DFT (PBEsol) run on GaCsH₄ [F4̄3m, No. 216] finished: lowest zone-centre optic mode frequency (negative when imaginary) = 76.88 cm-1, mean high-frequency relative permittivity = 2.819, static refractive index n(0) averaged over directions = 1.679, signed birefringence (n_ε − n_ω) = 0.000
rVV10 run on Hf₂VS₂Se₄ [C2, No. 5] finished: lowest zone-centre optic mode frequency (negative when imaginary) = 56.04 cm-1
vdW-DF-cx run on potassium nitrate (KNO₃) [R32, No. 155] finished: lowest zone-centre optic mode frequency (negative when imaginary) = -77.89 cm-1
hybrid DFT (HSE06) run on AuNbTi [P4/nmm, No. 129] finished: lowest zone-centre optic mode frequency (negative when imaginary) = 87.77 cm-1
DFT (PBEsol) run on wurtzite aluminum nitride [P6₃mc, No. 186] finished: lowest zone-centre optic mode frequency (negative when imaginary) = 235.0 cm-1, directionally averaged lattice thermal conductivity κ_L at 300 K = 305.3 W/(m K), lattice contribution to the thermal conductivity normal to the c axis at 300 K = 316.1 W/(m K), lattice thermal conductivity κ_L along c at 300 K = 283.8 W/(m K), average lattice thermal conductivity of the isotopically pure crystal at 300 K = 305.7 W/(m K) [experiment: thermal conductivity 260 W/(m K) (substrate ceramic), thermal conductivity 285 W/(m K) (hexagonal), thermal conductivity 180 W/(m K) (wurtzite, ceramic)]
hybrid DFT (HSE06) run on MoHf₂ [P3̄m1, No. 164] finished: lowest zone-centre optic mode frequency (negative when imaginary) = -67.95 cm-1
PET-OMat-S (machine-learned potential) run on Y2Se3 [C2/m], +3% biaxial strain in the (001) plane, other dimensions held finished: lowest zone-centre optic mode frequency (negative when imaginary) = 61.41 cm-1
DFT (LDA) run on HfIr3 [Pm-3m] finished: lowest zone-centre optic mode frequency (negative when imaginary) = 136.0 cm-1
hybrid DFT (HSE06) run on PbCl2 [P21/m], +0.5% biaxial strain in the (100) plane finished: lowest zone-centre optic mode frequency (negative when imaginary) = 34.36 cm-1
DFT (PBEsol) run on MnCdP [P4/nmm, No. 129] finished: lowest zone-centre optic mode frequency (negative when imaginary) = 90.02 cm-1
r2SCAN+D3(BJ) run on InNbO4 [Pnc2], -1.2% biaxial strain in the (001) plane finished: lowest zone-centre optic mode frequency (negative when imaginary) = 130.8 cm-1, mean high-frequency relative permittivity = 4.790, static refractive index n(0) averaged over directions = 2.188
DFT (r2SCAN) run on Os₂TiGe [Fm3̄m, No. 225] finished: lowest zone-centre optic mode frequency (negative when imaginary) = 188.2 cm-1
DFT (PBEsol) run on BaMgIn3 [I4mm] finished: lowest zone-centre optic mode frequency (negative when imaginary) = 50.72 cm-1, basal-plane resistivity due to electron-phonon scattering at 300 K = 24.28 μΩ-cm, phonon-induced electrical resistivity in the c direction at 300 K = 62.00 μΩ-cm, electron-phonon coupling constant λ = 0.447, electron mean free path at 300 K = 7.538 nm
MACE-MPA-0 (machine-learned potential) run on Ta₂SiGe₃ [C2, No. 5] finished: lowest zone-centre optic mode frequency (negative when imaginary) = 101.8 cm-1
DFT (LDA) run on C54 TiGe2 [Fddd], +0.5% biaxial strain in the (001) plane finished: lowest zone-centre optic mode frequency (negative when imaginary) = 90.20 cm-1
DFT (PBEsol) run on CaLaZn2As2 [P-3m1] finished: lowest zone-centre optic mode frequency (negative when imaginary) = 90.08 cm-1, basal-plane resistivity due to electron-phonon scattering at 300 K = 93.69 μΩ-cm, phonon-induced electrical resistivity in the c direction at 300 K = 131.6 μΩ-cm, electron-phonon coupling constant λ = 0.857, electron mean free path at 300 K = 2.017 nm
DFT (r2SCAN) run on ZnCaSSe [P4̄m2, No. 115] finished: lowest zone-centre optic mode frequency (negative when imaginary) = 10.04 cm-1, mean high-frequency relative permittivity = 4.730, static refractive index n(0) averaged over directions = 2.175, signed birefringence (n_ε − n_ω) = -0.033
EAM (force field) run on Mo₃WTa [I4mm, No. 107] finished: lowest zone-centre optic mode frequency (negative when imaginary) = 98.37 cm-1
DFT (LDA) run on IrCsSe₂ [P6₃/mmc, No. 194] finished: lowest zone-centre optic mode frequency (negative when imaginary) = 35.62 cm-1
DFT (PBEsol) run on RbCsH₂S₂ [Pm, No. 6] finished: lowest zone-centre optic mode frequency (negative when imaginary) = 16.19 cm-1, mean high-frequency relative permittivity = 2.950, static refractive index n(0) averaged over directions = 1.718
hybrid DFT (HSE06) run on Sc₃C₂ [P3̄m1, No. 164], pressurized to 5 GPa finished: lowest zone-centre optic mode frequency (negative when imaginary) = 142.0 cm-1
SG4 run on Cd₅STe₄ [I4̄, No. 82] finished: lowest zone-centre optic mode frequency (negative when imaginary) = 38.82 cm-1
DFT (r2SCAN) run on ZrMoSi4C6 [Pmm2] finished: lowest zone-centre optic mode frequency (negative when imaginary) = 73.70 cm-1
hybrid DFT (HSE06) run on LaAlSe2 [Pmn21] finished: lowest zone-centre optic mode frequency (negative when imaginary) = 62.48 cm-1
DFT (r2SCAN) run on CuMgO₂ [Cmme, No. 67], +3% axial strain in the [010] direction finished: lowest zone-centre optic mode frequency (negative when imaginary) = 55.42 cm-1
MACE-MPA-0 (machine-learned potential) run on Zr6CoSe2 [P-62m] finished: lowest zone-centre optic mode frequency (negative when imaginary) = 81.79 cm-1
DFT (r2SCAN) run on Ba4SrO5 [I4/m], +1.12% shear strain between [110] and [001] finished: lowest zone-centre optic mode frequency (negative when imaginary) = 71.59 cm-1, mean high-frequency relative permittivity = 3.831, static refractive index n(0) averaged over directions = 1.957
DFT (PBEsol) run on AlGa₃In₂N₆ [P3m1, No. 156] finished: lowest zone-centre optic mode frequency (negative when imaginary) = 57.08 cm-1
PET-OMat-S (machine-learned potential) run on BiCo₄In₄Sb₃ [P4̄3m, No. 215], +1% axial strain in the [110] direction finished: lowest zone-centre optic mode frequency (negative when imaginary) = 58.17 cm-1
DFT (PBEsol) run on PbTiBa₂O₆ [Fm3̄m, No. 225] finished: lowest zone-centre optic mode frequency (negative when imaginary) = -26.82 cm-1, mean high-frequency relative permittivity = 6.093, static refractive index n(0) averaged over directions = 2.468, signed birefringence (n_ε − n_ω) = 0.000
DFT (r2SCAN) run on GaAl2Sb3 [Imm2] finished: lowest zone-centre optic mode frequency (negative when imaginary) = 64.51 cm-1, directionally averaged lattice thermal conductivity κ_L at 300 K = 42.31 W/(m K), average lattice thermal conductivity of the isotopically pure crystal at 300 K = 43.24 W/(m K)
PBEsol+SOC run on Zn₄KP₂As [P4/mmm, No. 123], at the lattice parameters of RbZn₄P₂As finished: lowest zone-centre optic mode frequency (negative when imaginary) = -45.41 cm-1